{"compound": "orthorhombic zinc silicon nitride", "space_group": "Pna2₁", "system": "Ta-for-Zn substitution, 1/8 substitution", "method": "r²SCAN", "calculated HOMO-LUMO energy gap ΔE_HL [eV]": 0.046}
{"compound": "Cu2Ti3O8", "space_group": "C2/m", "system": "Nb substituting for Ti (site 1 of 2), 1 in 6", "method": "GGA-PBEsol", "remark": "not the ground state", "calculated HOMO-LUMO energy gap ΔE_HL [eV]": 0.000}
{"compound": "CuYOSe", "space_group": "P4/nmm", "system": "Ni-for-Cu substitution, 1/8 substitution", "method": "HSE", "calculated HOMO-LUMO energy gap ΔE_HL [eV]": 2.191, "total magnetic moment per cell [Bohr magnetons]": 1, "highest spin moment of any atom [Bohr magnetons]": 0.916}
{"compound": "MgCu2P2O8", "space_group": "C2", "system": "neutral O vacancy (site 2 of 4), 52-atom cell", "method": "HSE", "calculated HOMO-LUMO energy gap ΔE_HL [eV]": 2.273, "total magnetic moment per cell [Bohr magnetons]": 8, "highest spin moment of any atom [Bohr magnetons]": 0.808}
{"compound": "Cd₂GeAs₄", "space_group": "Pnma", "system": "Mn-for-Ge substitution, 1/4 substitution", "method": "r2SCAN+rVV10", "remark": "doubtful: the moment doesn't fit the electron count, so bands are partly filled on this k-mesh", "calculated HOMO-LUMO energy gap ΔE_HL [eV]": 0.000}
{"compound": "Mo₄S₅Se₃", "space_group": "P3m1", "system": "Sb-for-S substitution (site 1 of 5), x_Sb = 20%", "method": "HSE06+D3(BJ)", "calculated HOMO-LUMO energy gap ΔE_HL [eV]": 0.000}
{"compound": "Ga₂InB₂As₅", "space_group": "Cm", "system": "neutral As vacancy (site 3 of 5), supercell of 30 atoms", "method": "GGA-PBEsol", "remark": "doubtful: it relaxed to a cell whose proportions differ from the given one's by over 8%", "calculated HOMO-LUMO energy gap ΔE_HL [eV]": 0.000}
{"compound": "SnCdAg₂Se₄", "space_group": "Pm", "system": "Cl-for-Se substitution (site 1 of 4), x_Cl = 12.5%", "method": "r²SCAN", "calculated HOMO-LUMO energy gap ΔE_HL [eV]": 0.000}
{"compound": "double perovskite Cs2NaSbCl6", "space_group": "Fm-3m", "system": "neutral Cl vacancy, 40-atom cell", "method": "GGA-PBEsol", "calculated HOMO-LUMO energy gap ΔE_HL [eV]": 0.629}
{"compound": "molybdenum(IV) telluride (MoTe₂)", "space_group": "P-6m2", "system": "neutral Mo on the Te site (site 2 of 4), supercell of 48 atoms", "method": "rVV10", "calculated HOMO-LUMO energy gap ΔE_HL [eV]": 0.000}
{"compound": "SnSi₃", "space_group": "Cm", "method": "DFT-LDA", "calculated HOMO-LUMO energy gap ΔE_HL [eV]": 0.105}
{"compound": "SnZnCu₂SSe₃", "space_group": "P1", "system": "P-for-S substitution, 1/4 substitution", "method": "optB86b-vdW", "calculated HOMO-LUMO energy gap ΔE_HL [eV]": 0.000}
{"compound": "TiO2-II", "space_group": "Pbcn", "system": "Rh substituting for Ti, 1 in 8", "method": "r²SCAN", "calculated HOMO-LUMO energy gap ΔE_HL [eV]": 0.343}
{"compound": "Sn2Ge3Si3", "space_group": "Amm2", "system": "As substituting for Sn, 1 in 8", "method": "r²SCAN", "calculated HOMO-LUMO energy gap ΔE_HL [eV]": 0.000}
{"compound": "Hg2ZnSTe2", "space_group": "Cm", "system": "Cl substituting for Te (site 2 of 4), 1 in 12", "method": "r²SCAN", "calculated HOMO-LUMO energy gap ΔE_HL [eV]": 0.000}
{"compound": "rutile germanium oxide", "space_group": "P4₂/mnm", "system": "Co-for-Ge substitution, 1/16 substitution", "method": "r2SCAN+rVV10", "calculated HOMO-LUMO energy gap ΔE_HL [eV]": 0.515}